Computed values

Task: estimate the GFN1-xTB (tight binding) result for SiGe (P3m1).
Answer: elastic constant C44 31.60 GPa

Q: What does MACE-MPA-0 (machine-learned potential) give for hexagonal Ni3Ti3GeSi2 (P-62m)?
A: The elastic constant C44 is 112.8 GPa, the Poisson's ratio (Hill average) is 0.294, the longitudinal speed of sound in a polycrystal is 6.324 km/s, the transverse speed of sound in a polycrystal is 3.418 km/s and the elastic Debye temperature is 476.7 K.